With r2SCAN+rVV10, we obtain for a Te-on-Br substitution (Te_Br) in a sheet of YFBr2 (1 out of 18) a net spin magnetic moment per cell of 1 Bohr magnetons and a largest atomic spin magnetic moment of 0.660 Bohr magnetons.
Calculations on an Ir-on-W substitution (Ir_W) in scheelite-type WBaO4 (1 out of 4) with PBEsol yield a net spin magnetic moment per cell of 1 Bohr magnetons and a largest atomic spin magnetic moment of 0.443 Bohr magnetons.
With PBEsol, we obtain for a P-on-S substitution (P_S) in a sheet of In2TeS (1 out of 9) a net spin magnetic moment per cell of 0.982 Bohr magnetons and a largest atomic spin magnetic moment of 0.223 Bohr magnetons.
Calculations on the neutral I vacancy (V_I) (site 2 of 2) in ZrS2I2 [P-1] (30-atom supercell) with LDA yield a net spin magnetic moment per cell of 0.990 Bohr magnetons and a largest atomic spin magnetic moment of 0.354 Bohr magnetons.
With PBEsol+SOC, we obtain for an As-on-S substitution (As_S) (next to 1 In, 2 Mg and 1 Sc) in InScMgS4 [Imma] (1 out of 16) (remark: doubtful) a net spin magnetic moment per cell of 0.320 Bohr magnetons, a largest atomic spin magnetic moment of 0.101 Bohr magnetons and a magnitude of the largest atomic orbital magnetic moment of 0.005 Bohr magnetons.
With r2SCAN+rVV10, we obtain for a Cr-on-Ru substitution (Cr_Ru) in RuLaSbO6 [P312] (1 out of 6) a net spin magnetic moment per cell of 14 Bohr magnetons and a largest atomic spin magnetic moment of 2.562 Bohr magnetons.
Calculations on the neutral Al vacancy (V_Al) (next to 2 As and 2 P) in Al2B4PAs5 [Cm] (36-atom supercell) with r2SCAN (remark: doubtful) yield a net spin magnetic moment per cell of 0.333 Bohr magnetons and a largest atomic spin magnetic moment of 0.059 Bohr magnetons.
Calculations on a neutral As vacancy in Ga4P3As [Cmc21] (32-atom cell) with EV93 yield a net spin magnetic moment per cell of 0.918 Bohr magnetons and a largest atomic spin magnetic moment of 0.131 Bohr magnetons.
Calculations on a neutral Zn-on-Cu antisite (Zn_Cu) in ZnCu2O4 [C2/c] (28-atom supercell) with r2SCAN yield a net spin magnetic moment per cell of 1 Bohr magnetons and a largest atomic spin magnetic moment of 0.175 Bohr magnetons.
Calculations on In substituting for Cd in Fr2CdTe2 [Ibam] (1 in 6) with GAM (remark: doubtful: the moment doesn't fit the electron count, so bands are partly filled on this k-mesh) yield a net spin magnetic moment per cell of 0.889 Bohr magnetons and a largest atomic spin magnetic moment of 0.179 Bohr magnetons.
Calculations on an Ag-on-Hg substitution (Ag_Hg) (site 1 of 2) in AlHg2LiSe4 [I-4] (1 out of 10) with WC (remark: doubtful) yield a net spin magnetic moment per cell of 0.001 Bohr magnetons and a largest atomic spin magnetic moment of 0.000 Bohr magnetons.
With r2SCAN+rVV10, we obtain for an As-on-Si substitution (As_Si) in SiCl2 [Pnma] (1 out of 8) (remark: doubtful) a net spin magnetic moment per cell of 0.167 Bohr magnetons and a largest atomic spin magnetic moment of 0.018 Bohr magnetons.
Calculations on a Zn-on-Mo substitution (Zn_Mo) in Mo2ZrO8 [P-3m1] (x_Zn = 16.7%) with r2SCAN+D3(BJ) yield a net spin magnetic moment per cell of 4 Bohr magnetons.
With PBEsol, we obtain for a neutral Sn vacancy in V2FeNiSn2 [I-42d] (24-atom cell) a net spin magnetic moment per cell of 2 Bohr magnetons and a largest atomic spin magnetic moment of 1.869 Bohr magnetons.
With PBEsol, we obtain for the neutral Fe vacancy (V_Fe) in FeLa2BaS5 [I4/mcm] (36-atom supercell) (remark: doubtful: it relaxed to a cell whose proportions differ from the given one's by over 8%) a net spin magnetic moment per cell of 14 Bohr magnetons and a largest atomic spin magnetic moment of 3.253 Bohr magnetons.
With HSE06, we obtain for the neutral Te vacancy (V_Te) (site 5 of 6) in SnGe6STe6 [Cm] (42-atom supercell) (remark: doubtful) a net spin magnetic moment per cell of 0.500 Bohr magnetons and a largest atomic spin magnetic moment of 0.056 Bohr magnetons.